First-principles data

## CoGeIrO6 (space group P-31c)
r²SCAN+U results
energy above hull: 89 meV/atom
density: 7.43 g/cm³
formation energy with spin-orbit coupling: -1.264 eV/atom

## KB5O6(OH)4·2H2O (space group Aea2, No. 41)
r²SCAN+rVV10 results
mean Bader basin volume (K): 20.0 Å³
mean Bader basin volume (H): 1.7 Å³
mean Bader basin volume (B): 1.5 Å³
mean Bader basin volume (O): 18.0 Å³